DFT results

TaV2C2 in C2/c, #15
functional: PET-OMat-S (machine-learned potential)
remark: without LO-TO splitting
ω_max(Γ): 737 cm⁻¹

Bi2ZnAuLa in P3m1, #156
functional: PET-OMat-S (machine-learned potential)
remark: without LO-TO splitting
ω_max(Γ): 147 cm⁻¹

YCu3B2 in P6/mmm
functional: SevenNet-0 (machine-learned potential)
remark: without LO-TO splitting
ω_max(Γ): 532 cm⁻¹

PtV2Ta6 in Immm, #71
functional: PET-OMAD-S (machine-learned potential)
remark: without LO-TO splitting
ω_max(Γ): 234 cm⁻¹

CH6BF4N3 in R3m, at 1 GPa
functional: HSE06+D3
remark: without LO-TO splitting
ω_max(Γ): 3676 cm⁻¹

SnIn2ZnN4 in Pm, #6
functional: PET-OMAD-S (machine-learned potential)
remark: without LO-TO splitting
ω_max(Γ): 606 cm⁻¹

CuCoRu2W4 in Amm2, #38
functional: PET-OMat-S (machine-learned potential)
remark: without LO-TO splitting
ω_max(Γ): 247 cm⁻¹

Sn2MoZrS8 in C2/m, #12
functional: PET-MAD-S 1.6 (machine-learned potential)
remark: without LO-TO splitting
ω_max(Γ): 350 cm⁻¹